compound; case; method; remark; highest energy along the proposed pathway minus the clean-surface value, both relative to the gas phase [eV]
the reaction AlCl3* → AlCl2* + Cl* on Al/Co-terminated CoAl(110) precovered with 17.6 Co per nm²; 0.91 nm² cell; optB88-vdW//rev-vdW-DF2; "the same calculation in rev-vdW-DF2 missed its lab check on clean surfaces' barriers; no saddle was found on the path; the clean surface's value is doubtful; further bonds break past the saddle"; -0.48